{"formula": "CoAuAgIn", "sg": "No. 119", "case": "P = 6 GPa", "xc": "DFT (PBEsol)", "volume change [%]": -3.926}
{"formula": "marcasite-type FeSe₂", "xc": "MACE-MPA-0 (machine-learned potential)", "remark": "without LO-TO splitting", "highest phonon wavenumber at q = 0 (without LO–TO splitting) [cm-1]": 239}
{"formula": "U₄ReOsAl₆", "sg": "No. 164", "case": "+1.5% axial strain in the [0001] direction", "xc": "PBEsol+SOC", "total magnetic moment per atom [Bohr magnetons per atom]": 0.55}
{"formula": "PbMnZnF₆", "sg": "No. 149", "xc": "B3LYP", "largest local magnetic moment (spin contribution) [Bohr magnetons]": 4.616}